crystal  symmetry  method  energy of mixing from FeGaAl and FeZnAl in the I4mm structure [meV/atom]
Fe4ZnGa3Al4  Imm2, #44  PBEsol  5.950